Calculated properties

ωB97M-V//ωB97X-D3(BJ) run on the gas-phase ion-pair formation e⁻ + LaEtCl2 → LaCl2⁺ + C2H5⁻ + e⁻ (remark: not checked against measurements) finished: reaction threshold energy from thermochemistry at 0 K = 8.91 eV
PBE0-D3(BJ)//ωB97X-D3(BJ) run on dissociative ionization of gaseous MoF by electron impact to form Mo⁺ + F + 2 e⁻ (remark: not checked against measurements) finished: reaction threshold energy from thermochemistry at 0 K = 11.86 eV
PBE0-D3(BJ)//ωB97X-D3(BJ) run on fragmentation of an isolated Pt(PF₃)₃ molecule into Pt(PF₃)₂⁻ and PF₃ upon electron attachment (remark: not checked against measurements) finished: reaction threshold energy from thermochemistry at 0 K = 0.32 eV
B2GP-PLYP-D3(BJ)//ωB97X-D3(BJ) run on gas-phase dissociative ionization e⁻ + AuMe(CNMe) → Au(CNMe)⁺ + CH3 + 2 e⁻, CNMe: methyl isocyanide (remark: not checked against measurements) finished: reaction threshold energy from thermochemistry at 0 K = 9.82 eV
B2GP-PLYP-D3(BJ)//ωB97X-D3(BJ) run on ion-pair production in the gas phase (e + HfCl₃(NH₂) → HfCl₃⁺ + NH₂⁻ + e) (remark: not checked against measurements) finished: reaction threshold energy from thermochemistry at 0 K = 11.77 eV
r2SCAN-D4//ωB97X-D3(BJ) run on gas-phase dissociative ionization e⁻ + ZrCl(OEt) → ZrCl + OEt⁺ (rearranged) + 2 e⁻ (remark: not checked against measurements; a ground state's spin is unsure) finished: reaction threshold energy from thermochemistry at 0 K = 11.42 eV
B2GP-PLYP-D3(BJ)//ωB97X-D3(BJ) run on gas-phase dissociative ionization e⁻ + Si(NMe2)2(NEtMe) → Si(NMe2)(NEtMe) + NMe2⁺ + 2 e⁻ (remark: not checked against measurements; a ground state's spin is unsure; the ion is taken intact, though it has a lower isomer) finished: reaction threshold energy from thermochemistry at 0 K = 10.82 eV
ωB97M-V//ωB97X-D3(BJ) run on Cl-atom loss on electron ionization of gaseous SiHFClI (products: SiHFI⁺ + Cl + 2 e⁻) (remark: not checked against measurements) finished: reaction threshold energy from thermochemistry at 0 K = 12.46 eV